DFT results

h-BN [P63/mmc], Ba on B's site | HSE06 hybrid DFT (remark: this charge state isn't settled) | nearest-neighbour Ba–N distance, charge state +1: 2.53 Å | distance of the Ba atom from the lattice site, charge +1: 1.38 Å | nearest-neighbour Ba–N distance, charge state 0: 2.52 Å | distance of the Ba atom from the lattice site, charge 0: 1.40 Å | nearest-neighbour Ba–N distance, charge state -1: 2.38 Å | distance of the Ba atom from the lattice site, charge -1: 1.16 Å